Simulation summary

- (101) surface of α-cristobalite SiO2 with 4.9 Q³ silanols/nm², band of the bend of NH bonded to Mo and N (mixed with the rock of NH2 bonded to N; the higher in wavenumber of 2 such; one mode per cell) at the reacting site after the step O-MoCl4* + N2H4 → O-MoCl3(NHNH2)* + HCl (earlier: MoCl5 binds at O-H and loses Cl as HCl), 1.6 nm² supercell: rev-vdW-DF2 (remark: not checked against measurements; the product may have lower forms) out-of-plane IR intensity per cell 0.0 km/mol
- hydroxylated (0001) surface of α-Al2O3 at a bridging OH coverage of 15.3 nm⁻², band of the bend of CH bonded to two C and Ru (mixed with the C-C stretch of CH bonded to two C and Ru; the 2nd highest in wavenumber of 5 such; 2 modes per cell) at the reacting site after the step O-H* + RuCp2 → O-Ru(C5H5)* + CpH, 1.4 nm² supercell: PBEsol (remark: not checked against measurements; the product may have lower forms) out-of-plane IR intensity per cell 1.8 km/mol
- bare (10-10) surface of wurtzite ZnO, band of the symmetric Mo-O stretch of O bonded to Mo and three Zn (mixed with the Zn-O stretch of O bonded to Mo and three Zn; one mode per cell) at the reacting site after the step MoO2Cl2 → MoO2Cl* + Cl*, 1.3 nm² supercell: r2SCAN+rVV10 (remark: not checked against measurements; the product may have lower forms) out-of-plane IR intensity per cell 49 km/mol
- clean Mo(110) surface, band of the antisymmetric deformation of CH3 bonded to In and Mo (the higher in wavenumber of 2 such; one mode per cell) at the reacting site after the step InMe3 → InMe2* + Me*, 1.1 nm² supercell: rev-vdW-DF2 (remark: not checked against measurements; the product may have lower forms) out-of-plane IR intensity per cell 3.2 km/mol